[MACE-MPA-0 (machine-learned potential)] rhombohedral In3O6Ti in R3, #146: polycrystalline shear wave velocity = 2.833 km s⁻¹, elastic Debye temperature θ_D = 406.5 K
[SevenNet-l3i5 (machine-learned potential)] trigonal Ba3Nb2O9Ti in P-3m1, #164: polycrystalline shear wave velocity = 3.556 km s⁻¹, elastic Debye temperature θ_D = 489.9 K
[MACE-MPA-0 (machine-learned potential)] tetragonal AgBrCl5Cs2In in I4mm, #107: polycrystalline shear wave velocity = 1.457 km s⁻¹, elastic Debye temperature θ_D = 154.0 K
[DFT (PBE)] monoclinic ordered Al0.25In0.75P0.25As0.75 in Pm, #6: polycrystalline shear wave velocity = 2.493 km s⁻¹, elastic Debye temperature θ_D = 275.1 K
[DFT (PBEsol)] rhombohedral As8Ni3Pt in R-3, #148: polycrystalline shear wave velocity = 2.940 km s⁻¹, elastic Debye temperature θ_D = 386.1 K
[MACE-MPA-0 (machine-learned potential)] triclinic ordered Ta0.5Nb0.5SbO5 in P1, #1: polycrystalline shear wave velocity = 3.362 km s⁻¹, elastic Debye temperature θ_D = 480.9 K
[r2SCAN meta-GGA] monoclinic ordered In0.25Ga0.75P0.5As0.5 in Pm, #6: polycrystalline shear wave velocity = 3.035 km s⁻¹, elastic Debye temperature θ_D = 353.6 K
[MACE-MPA-0 (machine-learned potential)] monoclinic ordered Ba1.5Sr0.5OI2 in Cm, #8: polycrystalline shear wave velocity = 1.347 km s⁻¹, elastic Debye temperature θ_D = 135.9 K
[PET-OMat-S (machine-learned potential)] triclinic Ba4PbS8Sn3 in P1, #1: polycrystalline shear wave velocity = 1.552 km s⁻¹, elastic Debye temperature θ_D = 163.6 K
[PET-OMat-S (machine-learned potential)] tetragonal AlGa3Sr in I-4m2, #119: polycrystalline shear wave velocity = 1.875 km s⁻¹, elastic Debye temperature θ_D = 224.8 K
[PET-OMAD-S+D3(BJ) (machine-learned potential)] monoclinic ordered Mg0.375Zn0.125Cd0.5S in Pm, #6: polycrystalline shear wave velocity = 2.070 km s⁻¹, elastic Debye temperature θ_D = 246.4 K
[DFT (PBEsol)] rhombohedral ordered In0.8Al0.2P in R3m, #160: polycrystalline shear wave velocity = 2.802 km s⁻¹, elastic Debye temperature θ_D = 321.0 K